Computed values

Compound & Symmetry & System & Theory & Remark & Result \\
\hline
cubic K$_{3}$Sb & - & (110) face, top layer K$_{3}$Sb, then K$_{3}$Sb & r2SCAN+rVV10 & - & surface relaxation Δz of the outer Sb atoms (relative to the slab center, outward positive) -0.21 Å \\
monoclinic HfO$_{2}$ & P2$_{1}$/c & defect pair of a barium dopant on a hafnium site and hydrogen in an interstitial position (Ba$_{\mathrm{Hf}}$–H$_{\mathrm{i}}$) & HSE06 hybrid DFT & the host may rearrange around Ba_Hf–H_i(+1) & metastable (+1/0) donor level above the valence band 1.46 eV; metastable (+1/0) donor level below the conduction band 4.23 eV \\
orthorhombic BaSr$_{2}$FeO$_{5}$ & Immm & (013) face, top layer half a layer of FeO, then O & r2SCAN meta-GGA & - & E$_{vac}$ − E$_{F}$ 3.70 eV \\
rhombohedral Y$_{2}$Mg$_{17}$ & R$\bar{3}$m & (10$\bar{1}$1) face, top layer half a layer of Mg, then 2 Mg, Y, 2 Mg, Mg and Mg & r2SCAN meta-GGA & - & E$_{vac}$ − E$_{F}$ 3.65 eV \\